Calculated properties

When iron(II,III) oxide (space group No. 12) is calculated with r²SCAN+U, the net magnetic moment is 0.07 μB/atom. Experiment gives Fe3O4 (magnetite) a saturation moment per atom of 0.581 μB (at saturation, towards absolute zero).
We ran DFT (r2SCAN) on LaYMgO4 (space group No. 62) and found that its net magnetic moment is 0.00 μB/atom.